Calculated properties

formula & symmetry & method & result \\
\hline
Br2 Cs1 Hg1 I1 & No. 11 & r2SCAN+rVV10 & hull distance 13 meV atom⁻¹; cohesion energy 2.28 eV/atom; ρ$_{calc}$ 5.54 g/cm3; SOC-corrected formation energy -1.094 eV/atom \\
Ag3 Sr1 Zn1 & No. 194 & DFT-r2SCAN & perceptual lightness L* 89; a* 1; CIELAB yellow-blue coordinate b* 5; CIELAB chroma C* 5 \\
Ca3 Ga1 Ni3 & No. 63 & DFT-r2SCAN & avg. Bader charge (Ca) 1.27 e; avg. Bader charge (Ni) -1.10 e; avg. Bader charge (Ga) -0.51 e \\
ordered HfGa$_{0.5}$Al$_{0.5}$ & No. 38 & DFT-r2SCAN & absolute value of eQV_zz/h at the aluminum nucleus 5.25 MHz; Al NQR frequency ν$_{NQR}$ (highest line) 1.51 MHz \\
Cs2 Mg1 S6 U2 & No. 12 & r2SCAN+rVV10 & magnetization M 0.36 Bohr magnetons per atom \\
VF4 & Cmmm & r2SCAN+U+rVV10 & V 3d electron count per atom (filled states) 2.7; V 3d-band center vs. VBM (occupied states) -3.51 eV; F 2p electron count per atom (filled states) 5.5; F 2p-band center vs. VBM (occupied states) -3.62 eV \\
Sc6MnSb2 & P-62m & DFT-r2SCAN & Bader volume averaged over Sc sites 14.4 Å^3; Bader volume averaged over Mn sites 38.5 Å^3; Bader volume averaged over Sb sites 40.4 Å^3 \\
Na1 Nb1 Rb2 S4 & No. 2 & r2SCAN+rVV10 & effective electron mass at 11° to the [011] direction 1.9 m_e; effective electron mass at 22° to the [11$\bar{1}$] direction 2.1 m_e; m$_{e}$* at 20° from a 2.7 m_e \\